{"compound": "Mg3 O11 Ta6", "space_group": "#164", "system": "temperature: 300", "method": "Boltzmann equation in PET-MAD, on a structure that the potential relaxed and DFT didn't", "off-diagonal share of the lattice thermal conductivity at 300 K in an MLIP-based BTE calculation [%]": 1.81, "fractional four-phonon scattering rate Γ4/Γ_tot of heat-carrying phonons at 300 K from the Boltzmann transport equation (BTE) using an ML interatomic potential [%]": 2.6, "κ-weighted median phonon MFP (MLIP, BTE, 300 K) [nm]": 77.6, "phonon thermal conductivity along a at 300 K from the BTE with MLIP force constants [W m⁻¹ K⁻¹]": 11.64, "lattice contribution to the thermal conductivity along b at 300 K (Boltzmann transport, ML interatomic potential) [W m⁻¹ K⁻¹]": 11.64, "phonon thermal conductivity along the c axis at 300 K from the BTE with an ML potential [W m⁻¹ K⁻¹]": 9.48}
{"compound": "O12 Sb5 Y3", "space_group": "#217", "system": "temperature: 300", "method": "Boltzmann equation in PET-MAD, on a structure that the potential relaxed and DFT didn't", "off-diagonal share of the lattice thermal conductivity at 300 K in an MLIP-based BTE calculation [%]": 27.75, "fractional four-phonon scattering rate Γ4/Γ_tot of heat-carrying phonons at 300 K from the Boltzmann transport equation (BTE) using an ML interatomic potential [%]": 4.3, "κ-weighted median phonon MFP (MLIP, BTE, 300 K) [nm]": 51.8, "phonon thermal conductivity along a at 300 K from the BTE with MLIP force constants [W m⁻¹ K⁻¹]": 1.98, "lattice contribution to the thermal conductivity along b at 300 K (Boltzmann transport, ML interatomic potential) [W m⁻¹ K⁻¹]": 1.98, "phonon thermal conductivity along the c axis at 300 K from the BTE with an ML potential [W m⁻¹ K⁻¹]": 1.98}
{"compound": "Na1 O6 Si2 V1", "space_group": "#15", "system": "temperature: 300, grain: 50", "method": "Boltzmann equation in PET-OMat, on a structure that the potential relaxed and DFT didn't", "off-diagonal share of the lattice thermal conductivity at 300 K in an MLIP-based BTE calculation [%]": 8.05, "fractional four-phonon scattering rate Γ4/Γ_tot of heat-carrying phonons at 300 K from the Boltzmann transport equation (BTE) using an ML interatomic potential [%]": 7.8, "κ-weighted median phonon MFP (MLIP, BTE, 300 K) [nm]": 29.1, "phonon thermal conductivity along a at 300 K from the BTE with MLIP force constants [W m⁻¹ K⁻¹]": 5.26, "lattice contribution to the thermal conductivity along b at 300 K (Boltzmann transport, ML interatomic potential) [W m⁻¹ K⁻¹]": 5.96, "phonon thermal conductivity along the c axis at 300 K from the BTE with an ML potential [W m⁻¹ K⁻¹]": 8.75}
{"compound": "Bi3 F9 O6 Y4", "space_group": "#7", "system": "temperature: 300", "method": "Boltzmann equation in PET-MAD, on a structure that the potential relaxed and DFT didn't", "off-diagonal share of the lattice thermal conductivity at 300 K in an MLIP-based BTE calculation [%]": 49.90, "fractional four-phonon scattering rate Γ4/Γ_tot of heat-carrying phonons at 300 K from the Boltzmann transport equation (BTE) using an ML interatomic potential [%]": 8.8, "κ-weighted median phonon MFP (MLIP, BTE, 300 K) [nm]": 7.3, "phonon thermal conductivity along a at 300 K from the BTE with MLIP force constants [W m⁻¹ K⁻¹]": 1.05, "lattice contribution to the thermal conductivity along b at 300 K (Boltzmann transport, ML interatomic potential) [W m⁻¹ K⁻¹]": 1.13, "phonon thermal conductivity along the c axis at 300 K from the BTE with an ML potential [W m⁻¹ K⁻¹]": 1.82}
{"compound": "Al1 Ir1 Mg1 S4", "space_group": "#74", "system": "temperature: 300", "method": "Boltzmann equation in PET-MAD, on a structure that the potential relaxed and DFT didn't", "off-diagonal share of the lattice thermal conductivity at 300 K in an MLIP-based BTE calculation [%]": 1.45, "fractional four-phonon scattering rate Γ4/Γ_tot of heat-carrying phonons at 300 K from the Boltzmann transport equation (BTE) using an ML interatomic potential [%]": 3.3, "κ-weighted median phonon MFP (MLIP, BTE, 300 K) [nm]": 112.6, "phonon thermal conductivity along a at 300 K from the BTE with MLIP force constants [W m⁻¹ K⁻¹]": 19.53, "lattice contribution to the thermal conductivity along b at 300 K (Boltzmann transport, ML interatomic potential) [W m⁻¹ K⁻¹]": 12.48, "phonon thermal conductivity along the c axis at 300 K from the BTE with an ML potential [W m⁻¹ K⁻¹]": 12.77}
{"compound": "BaPbIn12Te20", "space_group": "C2", "system": "temperature: 300", "method": "Boltzmann equation in PET-MAD, on a structure that the potential relaxed and DFT didn't", "off-diagonal share of the lattice thermal conductivity at 300 K in an MLIP-based BTE calculation [%]": 12.94, "fractional four-phonon scattering rate Γ4/Γ_tot of heat-carrying phonons at 300 K from the Boltzmann transport equation (BTE) using an ML interatomic potential [%]": 9.4, "κ-weighted median phonon MFP (MLIP, BTE, 300 K) [nm]": 58.8, "phonon thermal conductivity along a at 300 K from the BTE with MLIP force constants [W m⁻¹ K⁻¹]": 0.75, "lattice contribution to the thermal conductivity along b at 300 K (Boltzmann transport, ML interatomic potential) [W m⁻¹ K⁻¹]": 0.44, "phonon thermal conductivity along the c axis at 300 K from the BTE with an ML potential [W m⁻¹ K⁻¹]": 0.69}
{"compound": "Lu3GeB2AsO12", "space_group": "R3", "system": "temperature: 300", "method": "Boltzmann equation in PET-MAD, on a structure that the potential relaxed and DFT didn't", "off-diagonal share of the lattice thermal conductivity at 300 K in an MLIP-based BTE calculation [%]": 4.79, "fractional four-phonon scattering rate Γ4/Γ_tot of heat-carrying phonons at 300 K from the Boltzmann transport equation (BTE) using an ML interatomic potential [%]": 5.0, "κ-weighted median phonon MFP (MLIP, BTE, 300 K) [nm]": 39.2, "phonon thermal conductivity along a at 300 K from the BTE with MLIP force constants [W m⁻¹ K⁻¹]": 7.51, "lattice contribution to the thermal conductivity along b at 300 K (Boltzmann transport, ML interatomic potential) [W m⁻¹ K⁻¹]": 7.51, "phonon thermal conductivity along the c axis at 300 K from the BTE with an ML potential [W m⁻¹ K⁻¹]": 5.49}
{"compound": "In1 Rh3 S6", "space_group": "#141", "system": "temperature: 300", "method": "Boltzmann equation in PET-MAD, on a structure that the potential relaxed and DFT didn't", "off-diagonal share of the lattice thermal conductivity at 300 K in an MLIP-based BTE calculation [%]": 3.27, "fractional four-phonon scattering rate Γ4/Γ_tot of heat-carrying phonons at 300 K from the Boltzmann transport equation (BTE) using an ML interatomic potential [%]": 3.1, "κ-weighted median phonon MFP (MLIP, BTE, 300 K) [nm]": 103.2, "phonon thermal conductivity along a at 300 K from the BTE with MLIP force constants [W m⁻¹ K⁻¹]": 10.22, "lattice contribution to the thermal conductivity along b at 300 K (Boltzmann transport, ML interatomic potential) [W m⁻¹ K⁻¹]": 10.22, "phonon thermal conductivity along the c axis at 300 K from the BTE with an ML potential [W m⁻¹ K⁻¹]": 7.47}